Calculated properties

Calculations on electrons in Na3RhCl6 (space group P-31c) with r2SCAN + SOC (remark: The electrons are so heavy that they may hop rather than move in bands, which the calculation assumes) yield a Seebeck coefficient at 600 K and a carrier concentration of 1e+18 cm⁻³ of -765 μV K⁻¹, a Seebeck coefficient at 600 K and a carrier concentration of 1e+19 cm⁻³ of -567 μV K⁻¹, a Seebeck coefficient at 600 K and a carrier concentration of 1e+20 cm⁻³ of -368 μV K⁻¹ and a Seebeck coefficient at 600 K and a carrier concentration of 1e+21 cm⁻³ of -170 μV K⁻¹.
With r2SCAN + SOC, we obtain for holes in the valence band of W2SeS3 (space group Pm) (remark: The undoped crystal's own electrons and holes change the coefficient by 10 μV/K or more up to 10¹⁸ per cm³ at 900 K, and the second set's often at heavier doping and lower temperature too. Those values hang on the gap, and on giving electrons and holes the same relaxation time. r2SCAN usually makes a gap too narrow. HSE06 gives these bands a gap of 1.39 eV) a Seebeck coefficient at room temperature and a carrier concentration of 1e+18 cm⁻³ of 449 μV K⁻¹, a Seebeck coefficient at room temperature and a carrier concentration of 1e+19 cm⁻³ of 255 μV K⁻¹, a Seebeck coefficient at room temperature and a carrier concentration of 1e+20 cm⁻³ of 93 μV K⁻¹ and a Seebeck coefficient at room temperature and a carrier concentration of 1e+21 cm⁻³ of 38 μV K⁻¹.
With r2SCAN+U, we obtain for titanium oxide (Ti3O5) (space group C2/m) a mean onsite force constant of the titanium atoms of 296 N/m and a mean onsite force constant of the oxygen atoms of 199 N/m.
Calculations on CdGeAsP (space group I212121) with r2SCAN (remark: signs depend on the cell's orientation) yield an e14 component of the piezoelectric stress tensor of -0.10 C m⁻², an e25 component of the piezoelectric stress tensor of -0.09 C m⁻² and an e36 component of the piezoelectric stress tensor of 0.11 C m⁻².